Simulation summary

Crystal & Symmetry & Theory & E$_{hull}$ [meV atom⁻¹] & Cohesive energy [eV per atom] & Density [g cm⁻³] \\
\hline
C4H4O4N2 & P21/c & r2SCAN+rVV10 & 704 & 4.46 & 1.73 \\